First-principles data

GaInS2 (R3m, #160) by rev-vdW-DF2 → lowest optical-branch frequency at the BZ center (negative for an imaginary mode) 56.04 cm⁻¹
Cd3Mg2S3Te2 (R3m, #160), -1.6% uniaxial strain along [11-20] by PET-OMat-S+D3(BJ) (machine-learned potential) → lowest optical-branch frequency at the BZ center (negative for an imaginary mode) 18.42 cm⁻¹
Au2SiTe4Zn (I-42m, #121) by optB88-vdW → lowest optical-branch frequency at the BZ center (negative for an imaginary mode) -30.52 cm⁻¹
InSbV2O8 (P2), on the lattice of BiSbV2O8 by PET-MAD-S 1.6 (machine-learned potential) → lowest optical-branch frequency at the BZ center (negative for an imaginary mode) -101.9 cm⁻¹
HgSe2Te2Zn3 (P3m1, #156), +3% uniaxial strain along [11-20], other dimensions held by r²SCAN → lowest optical-branch frequency at the BZ center (negative for an imaginary mode) 22.66 cm⁻¹
Ga2LaPdSi (Imm2, #44) by PET-OMat-S (machine-learned potential) → lowest optical-branch frequency at the BZ center (negative for an imaginary mode) 32.98 cm⁻¹
CdIn2S4 (I-42m, #121), on the lattice of CdIn2Se4 by r²SCAN → lowest optical-branch frequency at the BZ center (negative for an imaginary mode) 68.66 cm⁻¹, mean high-frequency relative permittivity 5.160, direction-averaged n(0) 2.272; vs measured: unstrained CdIn2S4 (Fd-3m): electronic permittivity = 6.5, refractive index = 2.55
BaLaFeO4 (I4mm) by GGA-PBEsol (remark: doubtful) → lowest optical-branch frequency at the BZ center (negative for an imaginary mode) 95.74 cm⁻¹